First-principles data

## hydroxylated α-cristobalite SiO2(101) (single silanols, 4.9 OH/nm²), reaction O-SiH2(NEt2)* + OH → O-SiH2(NEtCHMe)* + H2O (hydrogen abstraction by a radical; following O-H* + SiH2(NEt2)2 → O-SiH2(NEt2)* + HNEt2; the grafted Si is bonded to one O of the surface), simulation box cross-sectional area: 1.63 nm2
HSE06-D3(BJ)//r2SCAN+rVV10 results
calculated thin-slab Eg including surface states prior to reaction: 6.03 eV
slab HOMO energy vs. vacuum before reaction: -6.91 eV
slab ε_LUMO referenced to the vacuum level (before reaction): -0.88 eV
calculated gap between the highest occupied and lowest unoccupied levels of the reacted thin slab (surface states included, any gaseous product removed): 3.10 eV
highest occupied level of the slab relative to the vacuum level after the reaction and removal of any gaseous product: -4.31 eV
position of the reacted slab's lowest empty electronic state relative to E_vac after release of any product gas: -1.22 eV

## Si(100)-2×1 fully terminated by H–Si–Si–H dimers, reaction Si-H* + B(OiPr)3 → Si-B(OiPr)2* + iPrOH (ligand exchange on a hydrogen-ended surface), simulation box cross-sectional area: 1.18 nm2
HSE06-D3(BJ)//r2SCAN+rVV10 results
remark: its k-points omit Γ, so the gap may be too wide
calculated thin-slab Eg including surface states prior to reaction: 2.12 eV
slab HOMO energy vs. vacuum before reaction: -5.50 eV
slab ε_LUMO referenced to the vacuum level (before reaction): -3.38 eV
calculated HOMO–LUMO gap of the thin slab at the TS (including surface states): 2.11 eV
calculated gap between the highest occupied and lowest unoccupied levels of the reacted thin slab (surface states included, any gaseous product removed): 2.13 eV
highest occupied level of the slab relative to the vacuum level after the reaction and removal of any gaseous product: -4.95 eV

## clean Cu2O(111), etch step CH2F2(g) → CH2F (on 1 Cu) + F (on 1 Cu), with the surface's Cu-Cu and Cu-Cu formed (CH2F2 breaking its C-F bond), simulation box with 1.24 nm² in-plane area
HSE06-D3(BJ)//r2SCAN+rVV10 results
remark: the surface is metastable, as it has a lower form
calculated Eg of the thin slab before reaction, surface states included: 2.05 eV
slab HOMO energy vs. vacuum before the reaction step: -5.84 eV
position of the slab's lowest empty level prior to reaction, with the vacuum level set to zero: -3.79 eV
calculated thin-slab band gap including surface states with the products adsorbed: 0.90 eV

## H-terminated Ge(111) (one H per surface Ge atom), etch step (*Ge)2Ge(OH)2 + H2O(g) + NH3(g) → (*Ge)Ge(OH)3 + *GeH + NH3(g) (H2O breaking the Ge-Ge back bond, with NH3 as the proton's relay; once the site has reacted with 1 H2O), simulation box with 1.25 nm² in-plane area
HSE06-D3(BJ)//r2SCAN+rVV10 results
remark: its k-points omit Γ, so the gap may be too wide; the saddle covers only a later part of the step
calculated HOMO–LUMO gap of the thin slab at the transition state, including surface states: 1.76 eV

## Si0.5Ge0.5(100)-(2×1), with one Cl on each dimer atom, etch step (*Ge)2GeCl2 → the surface without it + GeCl2(g) (GeCl2 leaving; once the site has reacted with 1 HCl), at the Ge that starts bonded to Cl at 2.17, Cl at 2.18, Ge at 2.45 and Ge at 2.46 Å, whose 2.45 Å bond breaks, whose 2.46 Å bond breaks, 1.22 nm² cell
HSE06-D3(BJ)//r2SCAN+rVV10 results
remark: includes the strain of a crowded layer; its k-points omit Γ, so the gap may be too wide; one random arrangement of the alloy
calculated Eg of the thin slab before reaction, surface states included: 1.93 eV
slab HOMO energy vs. vacuum before the reaction step: -6.62 eV
position of the slab's lowest empty level prior to reaction, with the vacuum level set to zero: -4.69 eV
calculated electronic band gap of the thin slab model at the end of the step, including surface states, with any evolved gas removed: 0.97 eV
highest occupied energy level of the slab relative to vacuum after the reaction step and removal of any gaseous product: -6.60 eV
bottom of the slab's unoccupied states relative to vacuum at the end of the step, with any evolved gas removed: -5.63 eV

## clean β-Si3N4(10-10) surface, etch step *NH + HBr(g) → Br (on 1 Si) + *NH-H (HBr splitting its H-Br bond; once the site has reacted with 1 HBr), simulation box with 1.32 nm² in-plane area
HSE06-D3(BJ)//r2SCAN+rVV10 results
remark: other bonds change too
calculated HOMO–LUMO gap of the thin slab at the transition state, including surface states: 2.88 eV

## hydroxylated α-Al2O3(0001), with 15.3 bridging OH per nm², reaction O-H* + PCl3 → O-PCl2* + HCl (first ligand exchange), simulation box cross-sectional area: 1.37 nm2
HSE06-D3(BJ)//r2SCAN+rVV10 results
calculated thin-slab Eg including surface states prior to reaction: 5.65 eV
slab HOMO energy vs. vacuum before reaction: -6.32 eV
slab ε_LUMO referenced to the vacuum level (before reaction): -0.67 eV
calculated gap between the highest occupied and lowest unoccupied levels of the reacted thin slab (surface states included, any gaseous product removed): 5.63 eV
highest occupied level of the slab relative to the vacuum level after the reaction and removal of any gaseous product: -7.12 eV
position of the reacted slab's lowest empty electronic state relative to E_vac after release of any product gas: -1.48 eV

## hydroxylated monoclinic HfO2(-111) surface bearing 2.3 terminal OH, 2.3 bridging OH and 2.3 H2O per nm², reaction O-H* + MoO2Cl2 → O-MoO2Cl* + HCl (first ligand exchange), simulation box cross-sectional area: 1.31 nm2
HSE06-D3(BJ)//r2SCAN+rVV10 results
remark: other bonds change too; the saddle covers only part of the step
calculated HOMO–LUMO gap of the thin slab at the TS (including surface states): 2.48 eV

## hydroxylated bixbyite In2O3(111) facet with bridging OH groups at a density of 3.4 per square nanometre, reaction O-H* + SiH2Cl2 → O-SiH2Cl* + HCl (first ligand exchange), simulation box cross-sectional area: 1.78 nm2
HSE06-D3(BJ)//r2SCAN+rVV10 results
calculated thin-slab Eg including surface states prior to reaction: 2.70 eV
slab HOMO energy vs. vacuum before reaction: -6.47 eV
slab ε_LUMO referenced to the vacuum level (before reaction): -3.77 eV

## otherwise clean AlN(10-10) surface, reaction Zn(C2H5)2(g) + NH2* → NH(ZnC2H5)* + C2H6(g) (exchange with a surface group; the two bonds swap partners) at a surface Al atom, H adsorbed on a neighboring N atom, simulation cell of 1.23 nm²
r2SCAN+rVV10 results
remark: its k-points omit Γ, so the gap may be too wide; the saddle covers only a later part of the step
calculated HOMO–LUMO gap of the thin slab at the TS (including surface states): 3.15 eV

## bare (10-10)-oriented wurtzite ZnO surface, etch step *Zn + *OH + HBr(g) → *Zn-Br + H2O(g) (HBr turning OH into H2O; once the site has reacted with 1 HBr), simulation box with 1.34 nm² in-plane area
HSE06-D3(BJ)//r2SCAN+rVV10 results
calculated Eg of the thin slab before reaction, surface states included: 2.54 eV
slab HOMO energy vs. vacuum before the reaction step: -6.87 eV
position of the slab's lowest empty level prior to reaction, with the vacuum level set to zero: -4.34 eV
calculated electronic band gap of the thin slab model at the end of the step, including surface states, with any evolved gas removed: 2.55 eV
highest occupied energy level of the slab relative to vacuum after the reaction step and removal of any gaseous product: -7.03 eV
bottom of the slab's unoccupied states relative to vacuum at the end of the step, with any evolved gas removed: -4.49 eV

## adsorbate-free InP(110), reaction PH2C(CH3)3(g) → PHC(CH3)3* + H* (dissociative adsorption; PHC(CH3)3 goes to the In atom and H to the P atom) at two top atoms that face each other across a trough (bare In and bare P), simulation box cross-sectional area: 1.47 nm2
HSE06-D3(BJ)//r2SCAN+rVV10 results
remark: its k-points omit Γ, so the gap may be too wide
calculated thin-slab Eg including surface states prior to reaction: 2.37 eV
slab HOMO energy vs. vacuum before reaction: -5.83 eV
slab ε_LUMO referenced to the vacuum level (before reaction): -3.46 eV
calculated HOMO–LUMO gap of the thin slab at the TS (including surface states): 2.27 eV
calculated band gap of the thin slab with adsorbed products (surface states included): 2.19 eV

## bare monoclinic ZrO2(-111), reaction GaMe3 → GaMe2* + Me* (dissociative adsorption), 1.33 nm² cell
HSE06-D3(BJ)//r2SCAN+rVV10 results
remark: the saddle may be that of another motion
calculated HOMO–LUMO gap of the thin slab at the TS (including surface states): 3.99 eV

## clean GaSb(110), etch step *GaCl + HCl(g) → *GaCl-Cl + H (on 1 Sb) (HCl splitting its H-Cl bond; once the site has reacted with 1 HCl), simulation box with 1.58 nm² in-plane area
HSE06-D3(BJ)//r2SCAN+rVV10 results
remark: its k-points omit Γ, so the gap may be too wide
calculated Eg of the thin slab before reaction, surface states included: 1.66 eV
slab HOMO energy vs. vacuum before the reaction step: -5.45 eV
position of the slab's lowest empty level prior to reaction, with the vacuum level set to zero: -3.78 eV

## clean In0.5Ga0.5As(110), etch step *Ga + *AsH2 + HF(g) → *Ga-F + AsH3(g) (HF turning AsH2 into AsH3, with its F going to Ga; once the site has reacted with 2 HF), simulation box with 1.46 nm² in-plane area
HSE06-D3(BJ)//r2SCAN+rVV10 results
remark: its k-points omit Γ, so the gap may be too wide; the alloy is an ordered stand-in
calculated Eg of the thin slab before reaction, surface states included: 2.05 eV
slab HOMO energy vs. vacuum before the reaction step: -5.57 eV
position of the slab's lowest empty level prior to reaction, with the vacuum level set to zero: -3.51 eV
calculated electronic band gap of the thin slab model at the end of the step, including surface states, with any evolved gas removed: 2.01 eV
highest occupied energy level of the slab relative to vacuum after the reaction step and removal of any gaseous product: -5.93 eV
bottom of the slab's unoccupied states relative to vacuum at the end of the step, with any evolved gas removed: -3.92 eV

## bare hexagonal La2O3(0001), etch step COF2(g) → COF (on 1 La and 1 O) + F (on 3 La), with the surface's La-O formed (COF2 breaking its C-F bond), 1.20 nm² cell
HSE06-D3(BJ)//r2SCAN+rVV10 results
remark: the saddle covers only a later part of the step
calculated HOMO–LUMO gap of the thin slab at the transition state, including surface states: 5.41 eV

## bare diamond(100) with symmetric dimers (2×1), etch step F2(g) → 2 F (each on 1 C) (F2 breaking its F-F bond), simulation box with 1.01 nm² in-plane area
HSE06-D3(BJ)//r2SCAN+rVV10 results
remark: its k-points omit Γ, so the gap may be too wide; r2SCAN+rVV10's magnetism here may be an artefact
calculated Eg of the thin slab before reaction, surface states included: 2.64 eV
slab HOMO energy vs. vacuum before the reaction step: -6.36 eV
position of the slab's lowest empty level prior to reaction, with the vacuum level set to zero: -3.73 eV
calculated thin-slab band gap including surface states with the products adsorbed: 2.73 eV

## clean rutile-type GeO2(110), etch step SOCl2(g) → Cl (on 1 Ge) + SOCl (on 1 Ge and 1 O) (SOCl2 breaking its S-Cl bond), simulation box with 1.07 nm² in-plane area
HSE06-D3(BJ)//r2SCAN+rVV10 results
remark: sensitive to the slab's thickness
calculated Eg of the thin slab before reaction, surface states included: 3.49 eV
slab HOMO energy vs. vacuum before the reaction step: -9.17 eV
position of the slab's lowest empty level prior to reaction, with the vacuum level set to zero: -5.68 eV
calculated HOMO–LUMO gap of the thin slab at the transition state, including surface states: 3.53 eV
calculated thin-slab band gap including surface states with the products adsorbed: 3.14 eV

## bare GaAs(110), etch step *AsH2 + *AsH → *As + AsH3(g) (AsH3 forming from AsH2 and a neighbouring AsH; once the site has reacted with 3 HCl), 1.35 nm² cell
HSE06-D3(BJ)//r2SCAN+rVV10 results
remark: its k-points omit Γ, so the gap may be too wide; the initial surface may have a lower form
calculated Eg of the thin slab before reaction, surface states included: 2.07 eV
slab HOMO energy vs. vacuum before the reaction step: -6.28 eV
position of the slab's lowest empty level prior to reaction, with the vacuum level set to zero: -4.21 eV